DFT results

1. Cr₂Se₂ClI (Pmm2), +1% equibiaxial strain in (001): MVS maximum site-projected spin moment 3.266 μ_B
2. ScCoC (P42/mmc), spins ferromagnetic: r²SCAN-L (remark: doubtful) maximum site-projected spin moment 0.525 μ_B